## terbium nickel antimonide (TbNi₂Sb₂) (space group P4/nmm), (100) slab, ISPIN = 1
r²SCAN results
surface energy: 0.77 J/m2

## Zr₃CSb (space group Cmcm)
r²SCAN results
formation energy: -0.90 eV/atom

## Tb₂CuGe₄O₁₂ (space group P-1)
r²SCAN results
remark: 4f moments left out; the magnetic order is undecided
magnetic moment: 0.00 μB/atom

## lithium yttrium silicide (LiY₂Si₂) (space group P4/mbm), (301) slab
r²SCAN results
surface energy: 1.23 J/m2

## AuAs2 (space group C2/c), (100) surface
BEEF-vdW, on RPBE's structures results
remark: relaxed again to a volume 8% larger than its try's
adsorption energy of H by BEEF-vdW: -0.12 eV
adsorption energy of OOH by BEEF-vdW: 3.33 eV
adsorption energy of H less that of OOH by BEEF-vdW: -3.45 eV

## In₂SeS₅ (space group P1)
r2SCAN+rVV10, without spin-orbit coupling, over all directions results
electron effective mass: 1.73 m_e

## hafnium zirconium nitride (HfZr₂N₄) (space group I-42d)
HSE06 results
calculated band gap: 1.64 eV

## CsCl-type MnRh(110) slab
r²SCAN results
work function: 4.57 eV